First-principles data

formula  space group  system  functional  remark  frequency of the lowest Γ-point optical mode (negative values denote imaginary frequencies) [cm^-1]
trigonal HgMn5S4Se2  P3m1  -  SevenNet-0 (machine-learned potential)  -  11.96
trigonal Rb-Tl-Zn-Bi compound RbTlZn2Bi2  P-3m1  -  PET-OMat-S (machine-learned potential)  -  34.97
Xe  P63/mmc  at 4.5 GPa  LDA  -  47.11
rhombohedral BeHg3S2Te2  R3m  -  MACE-MPA-0 (machine-learned potential)  -  15.00
hexagonal strontium digallide (SrGa2)  P6/mmm  +3% uniaxial strain along [1-100]  PBEsol+D3(BJ)  -  73.28
hexagonal Pd-Pt-Fe compound PdPtFe6  P-6m2  -  MACE-MPA-0 (machine-learned potential)  -  74.66
cubic CaNbO3  -  -  HSE06  -  -82.43
tetragonal Ti-Cu-Al compound TiCu4Al3  P4/mmm  -  PET-OMat-S (machine-learned potential)  doubtful: it relaxed to a cell whose proportions differ from the given one's by over 8%  78.36